First-principles data

At the r2SCAN+rVV10 level, a neutral Cd-on-Te antisite defect (next to 3 Cd and 3 Pb) in CdPb2SnTe4 in R3m, No. 160 (32 atoms per supercell, pure elements as reference) shows a ΔE_f of 2.17 eV. According to r2SCAN meta-GGA, a neutral Pt-on-Hf antisite defect in Al3Hf3NiPt2 in P31m, No. 157 (27 atoms per supercell, pure elements as reference) has a ΔE_f of 1.15 eV.